DFT results

Calculations on Zn on Ca's site in CaF2 (Fm-3m) with r2SCAN yield a distance from the Zn atom to its nearest neighbour, F (charge 0) of 2.06 Å, a displacement of the Zn atom from the lattice site (charge 0) of 0.00 Å, a distance from the Zn atom to its nearest neighbour, F (charge -2) of 2.72 Å and a displacement of the Zn atom from the lattice site (charge -2) of 0.01 Å.